Simulation summary

When the gas-phase reaction Mo(O)HBr2 → MoOBr + HBr is calculated with PBE0-D3(BJ) (remark: not checked against measurements), the reaction enthalpy at 298 K is 251.7 kJ/mol and the reaction entropy at 298 K and 1 bar is 148 J/(mol K). We ran PBE0-D3(BJ) on the gas-phase reaction PH2(tBu) + H2O → PH(tBu)(OH) + H2 (remark: not checked against measurements) and found that its reaction enthalpy at 298 K is 13.4 kJ/mol and its reaction entropy at 298 K and 1 bar is -27 J/(mol K). When the gas-phase reaction IrF6 → IrF5 + F is calculated with optB88-vdW//PBE0-D3(BJ) (remark: not checked against measurements), the reaction enthalpy at 298 K is 371.8 kJ/mol. We ran PW6B95-D3(BJ)//ωB97X-D3(BJ) on the gas-phase ligand-exchange reaction WOCl4 + AlI3 → WOCl3I + AlClI2 (remark: not checked against measurements) and found that its reaction enthalpy at 298 K is -2.4 kJ/mol. When the gas-phase reaction Ti(OMe)4 + H2O → Ti(OH)(OMe)3 + MeOH is calculated with r²SCAN-D4//PBE0-D3(BJ) (remark: not checked against measurements), the reaction enthalpy at 298 K is 11.6 kJ/mol. We ran PBE0-D3(BJ)//ωB97X-D3(BJ) on the gas-phase reaction Hf(CH3O)(MeCp)2(CH3) + cyclo[NHSiH2NHSiH2] → Hf(NHSiH2NHSiH2CH3)(CH3O)(MeCp)2 (second reactant: a molecular model of a silazane ring of two Si; surface modeled: silicon nitride) (remark: not checked against measurements; a structure keeps a stray imaginary mode) and found that its reaction enthalpy at 298 K is -142.9 kJ/mol. We ran r²SCAN-D4//PBE0-D3(BJ) on the gas-phase reaction ZnMe2 + H2S → ZnMe(SH) + CH4 (remark: not checked against measurements) and found that its reaction enthalpy at 298 K is -114.4 kJ/mol. When the gas-phase ligand-exchange reaction Zn(CH3)2 + SiH2Cl2 → Zn(CH3)Cl + SiH2ClCH3 is calculated with PBE0-D3(BJ)//ωB97X-D3(BJ) (remark: not checked against measurements), the reaction enthalpy at 298 K is -71.6 kJ/mol.